First-principles data

Q: What does HISS give for CoNi$_2$Pd(100) in I$\bar{4}$m2 (7.1 Å film) (remark: doubtful: the cells may be in different spin or electronic states, so their differences needn't come from the stated change)?
A: The density of states within about 0.2 eV of the Fermi energy is 0.240 states/eV per atom, the spin polarization near the Fermi level is -20.55 % and the maximum local spin moment is 1.998 Bohr magnetons.

Q: What does HISS give for SSeTlY(11$\bar{2}$0) in P6$_3$mc (10.1 Å film)?
A: The electron affinity (EA) is 2.15 eV.

Task: estimate the LDA result for MoNbS$_5$SeTa in P1 (remark: doubtful: it includes the strain energy of another functional's geometry).
Answer: heat of formation -1.11 eV per atom

Q: What does GGA-PBEsol give for TlPbBr3 in Cmcm?
A: The effective mass of electrons is 0.40 m0.

Q: What does r²SCAN give for Cs2AlGaC4O12 in P-1?
A: The heat of formation is -1.95 eV per atom.

Task: estimate the WC result for a neutral Ta-on-Mo antisite defect ($\mathrm{Ta_{Mo}}$) in CMoNTa in P$\bar{3}$m1 (32-atom cell, from the pure elements) (remark: doubtful: it includes the strain energy of another functional's geometry).
Answer: formation energy -0.82 eV

Q: What does WC give for C$_6$Cr$_{23}$ in Fm$\bar{3}$m (remark: doubtful: it includes the strain energy of another functional's geometry)?
A: The heat of formation is -0.13 eV per atom.
In experiments on it, the formation enthalpy is -87.2 kcal/mol (298 K).

Task: estimate the HSE result for a thin film exposing the (001) face of thorium monocarbide (ThC) (about 8 Å thick, with Y for the outermost Th).
Answer: work function 2.28 eV